compound & space group & system & method & result \\
\hline
ReTiMo$_2$Te$_8$ & Pmm2 & - & rVV10 & cell length a 3.658 Å; b-axis length 13.89 Å; lattice constant c 6.327 Å \\
HfZrTiSe$_6$ & - & point defect Bi$_\text{Ti}$ in a sheet, on 1 of 4 sublattice sites & PBEsol & cell length a 6.389 Å; vertical distance between the top and bottom atoms 3.293 Å; mean dopant–neighbour distance over the 6 closest atoms 2.866 Å; ΔA$_{atom}$/A$_{atom}$ 2.631 % \\
chromium dioxide (CrO$_2$) & - & (100)-oriented film, thickness: approx. 9 Å & PBEsol & cell length a 2.891 Å; b-axis length 4.394 Å; nearest-neighbor distance averaged over all atoms 1.824 Å; vertical distance between the top and bottom atoms 8.405 Å \\
BiSbTe$_3$ & R$\bar{3}$m & point defect P$_\text{Te}$ (next to 3 Sb), 16.7% P substitution & PBE+D3(BJ) & cell length a 4.197 Å; lattice constant c 58.90 Å; mean dopant–neighbour distance over the 3 closest atoms 2.732 Å; relative change in volume per atom -7.856 % \\